BiSbSeTe$_{2}$ (P$\bar{1}$), Cl substitutional on Se, 1/6 substitution by DFT (PBE) → calculated widest band gap in the vicinity of the Fermi level 0.335 eV, calculated energy gap between occupied and unoccupied states 0.000 eV
In$_{5}$GaSe$_{6}$, neutral In-site vacancy (site 4 of 5) in a sheet, pure-element reservoirs, 36-atom supercell by r2SCAN+rVV10 (remark: doubtful: it includes the strain energy of another functional's geometry) → E$_{form}$ 2.8 eV
LiSrTiH6 (F-43m), Sn substituting for Ti, 1 in 4 by DFT (PBEsol) → lattice parameter a 7.567 angstrom, ⟨d$_{NN}$⟩ (dopant site, 6-fold coordination) 1.857 angstrom, relative change in mean atomic volume 0.016 %
HfZrTi$_{2}$Si$_{4}$ (P$\bar{1}$), In substitutional on Si (next to 1 Hf, 2 Si, 4 Ti and 2 Zr), 1/16 substitution by r2SCAN+D3(BJ)-ATM (remark: doubtful: it includes the strain energy of another functional's geometry) → substitution energy 1.9 eV
LaYAl$_{2}$O$_{6}$ (R32), neutral Al-on-La antisite defect, calculated in a cell of 40 atoms by PBE0@PBE → calculated widest band gap in the vicinity of the Fermi level 6.735 eV, calculated energy gap between occupied and unoccupied states 6.735 eV
CdHgSSe (R3m), Bi substitutional on Hg, -3% biaxial strain in the (0001) plane (indexed on the ordered cell), 1 in 7 by DFT (PBEsol) → lattice parameter a 4.110 angstrom, cell parameter along the c axis 21.80 angstrom, ⟨d$_{NN}$⟩ (dopant site, 4-fold coordination) 2.724 angstrom, relative change in mean atomic volume 2.333 %
In$_{6}$PAs$_{5}$ (Pm) by PET-MAD-S 1.6 (machine-learned potential) → formation energy per atom -0.4 eV/atom
BaCd$_{2}$P$_{2}$ (P$\bar{3}$m1), Ge substitutional on P, 1/12 substitution by PBE+D3(BJ) (remark: doubtful) → total spin moment per cell 0.310 μB, maximum site-projected spin moment 0.074 μB